Calculated properties

[PET-OMat-S+D3(BJ) (machine-learned potential)] Mo₃SSe₄Te (Cm): Hill-averaged shear modulus G_H = 33.71 GPa, Young's modulus (Voigt–Reuss–Hill average) = 83.30 GPa, Voigt-Reuss-Hill Poisson ratio ν_VRH = 0.236
[GGA-PBE] FeNiB₂ (Pmn2₁), (100) surface, slab thickness = 6.1 Å (remark: doubtful): average nearest-neighbor distance = 1.926 Å, film thickness (nucleus to nucleus) = 4.658 Å, shortest nearest-neighbor distance = 1.787 Å
[r²SCAN] K₂O₆BrCl (R3m): ρ_calc = 2.889 g/cc, average nearest-neighbor distance = 1.839 Å, length of lattice vector a = 5.864 Å, lattice parameter c = 16.76 Å, avg. distance from Br to its 3 NNs = 1.662 Å, avg. distance from Cl to its 3 NNs = 1.499 Å
[GGA-PBEsol] K₂MgH₂F₂ (I4/mmm): volume per atom = 15.4 A^3/atom
[HSE] chalcopyrite ZnSnP₂ (I4̄2d): calculated largest spacing between adjacent energy levels near the Fermi level = 1.747 eV, calculated HOMO-LUMO gap = 1.747 eV; vs expt.: band gap 1.66 eV (298 K, direct)
[PET-OMAD-S (machine-learned potential)] LaB₆ (Pm3̄m), (111) surface, slab thickness = 9.5 Å: E_surf = 1.49 J/m^2
[GGA-PBE] PbSn₄Se₅ (I4/mmm), As at the Se position (As_Se) (next to 4 Pb and 2 Sn), 20% As-doped (remark: doubtful): total magnetization of the cell = 0.110 μB, largest atomic spin magnetic moment = 0.046 μB
[r²SCAN] In₂Ga₄P₂SbAs₃ (P1): enthalpy of formation = -0.39 eV atom⁻¹